Calculated properties

CdN$_6$ [#5], under uniaxial strain of +2.4% in the [100] direction by DD-r²SCANH → calculated minimum direct energy gap 4.985 eV
Mg$_2$GeO$_4$ [#70] by sX-LDA → calculated minimum direct energy gap 4.711 eV; vs observed: Mg2GeO4 (spinel, Fd-3m): optical gap 5.1 eV (film, spectroscopic ellipsometry)
rutile-type CaBr2 [P42/mnm] by HSE → calculated minimum direct energy gap 5.707 eV
Ga5PAs3Sb [R3m] by HSE → calculated minimum direct energy gap 0.422 eV